DFT results

## La4Sb3Cl in I4/mmm
r²SCAN+rVV10 results
degree of elongation of the equilibrium particle shape: 1.08
flatness of the crystal's equilibrium form: 1
Wulff-shape surface energy Σγ_hkl A_hkl/ΣA_hkl: 0.65 J/m2
nanoparticle formation energy (size 5 nm): -1.443 eV atom⁻¹
contribution of {001} to the surface area of the equilibrium crystal shape (ECS): 30 %

## Y4InN3 in P6_3/mmc
DFT (r2SCAN) results
degree of elongation of the equilibrium particle shape: 1.1
flatness of the crystal's equilibrium form: 1
Wulff-shape surface energy Σγ_hkl A_hkl/ΣA_hkl: 1.45 J/m2
nanoparticle formation energy (size 5 nm): -1.392 eV atom⁻¹
Wulff shape sphericity Ψ: 0.948

## HfTaGe in Pnma
DFT (r2SCAN) results
degree of elongation of the equilibrium particle shape: 1
flatness of the crystal's equilibrium form: 1.046
dominant facet family's share of the equilibrium crystal shape (ECS) area: 29 %
Wulff-shape surface energy Σγ_hkl A_hkl/ΣA_hkl: 2.28 J/m2
nanoparticle formation energy (size 5 nm): -0.316 eV atom⁻¹
Wulff shape sphericity Ψ: 0.95

## Bi2In3O8 in C2/m
DFT (r2SCAN) results
degree of elongation of the equilibrium particle shape: 1.04
flatness of the crystal's equilibrium form: 2.84
dominant facet family's share of the equilibrium crystal shape (ECS) area: 58 %
Wulff-shape surface energy Σγ_hkl A_hkl/ΣA_hkl: 0.47 J/m2
nanoparticle formation energy (size 5 nm): -1.404 eV atom⁻¹

## WGe2 in P6_222
DFT (r2SCAN) results
degree of elongation of the equilibrium particle shape: 1.02
flatness of the crystal's equilibrium form: 1

## SrCaYBiO6 in P-1
r²SCAN+rVV10 results
degree of elongation of the equilibrium particle shape: 1.04
flatness of the crystal's equilibrium form: 1.05
dominant facet family's share of the equilibrium crystal shape (ECS) area: 15 %
Wulff-shape surface energy Σγ_hkl A_hkl/ΣA_hkl: 1.36 J/m2
nanoparticle formation energy (size 5 nm): -2.574 eV atom⁻¹
Wulff shape sphericity Ψ: 0.93

## HfTaC in F-43m
DFT (r2SCAN) results
degree of elongation of the equilibrium particle shape: 1
flatness of the crystal's equilibrium form: 1
dominant facet family's share of the equilibrium crystal shape (ECS) area: 75 %
Wulff-shape surface energy Σγ_hkl A_hkl/ΣA_hkl: 2.129 J/m2
nanoparticle formation energy (size 5 nm): -0.343 eV atom⁻¹
Wulff shape sphericity Ψ: 0.89

## Sc4TiN4 in I4/m
r²SCAN+rVV10 results
degree of elongation of the equilibrium particle shape: 1
flatness of the crystal's equilibrium form: 1.07
dominant facet family's share of the equilibrium crystal shape (ECS) area: 62 %
Wulff-shape surface energy Σγ_hkl A_hkl/ΣA_hkl: 1.697 J/m2
nanoparticle formation energy (size 5 nm): -1.763 eV atom⁻¹
Wulff shape sphericity Ψ: 0.84

## Ti2InN MAX phase
DFT (r2SCAN) results
degree of elongation of the equilibrium particle shape: 1.26
flatness of the crystal's equilibrium form: 1
dominant facet family's share of the equilibrium crystal shape (ECS) area: 43 %
Wulff-shape surface energy Σγ_hkl A_hkl/ΣA_hkl: 1.641 J/m2
nanoparticle formation energy (size 5 nm): -1.020 eV atom⁻¹
Wulff shape sphericity Ψ: 0.92

## trirutile Ta2VO6
DFT (r2SCAN) results
degree of elongation of the equilibrium particle shape: 1.29
flatness of the crystal's equilibrium form: 1
dominant facet family's share of the equilibrium crystal shape (ECS) area: 48 %
Wulff-shape surface energy Σγ_hkl A_hkl/ΣA_hkl: 1.358 J/m2
nanoparticle formation energy (size 5 nm): -2.845 eV atom⁻¹
Wulff shape sphericity Ψ: 0.92

## YSbO4 in P-1
DFT (r2SCAN) results
degree of elongation of the equilibrium particle shape: 1.15
flatness of the crystal's equilibrium form: 1.11
dominant facet family's share of the equilibrium crystal shape (ECS) area: 21 %
Wulff-shape surface energy Σγ_hkl A_hkl/ΣA_hkl: 1.32 J/m2
nanoparticle formation energy (size 5 nm): -2.491 eV atom⁻¹
Wulff shape sphericity Ψ: 0.89

## Ta4N5 in I4/m
DFT (r2SCAN) results
degree of elongation of the equilibrium particle shape: 1
flatness of the crystal's equilibrium form: 1.02
dominant facet family's share of the equilibrium crystal shape (ECS) area: 60 %
Wulff-shape surface energy Σγ_hkl A_hkl/ΣA_hkl: 1.60 J/m2
nanoparticle formation energy (size 5 nm): -1.108 eV atom⁻¹
Wulff shape sphericity Ψ: 0.83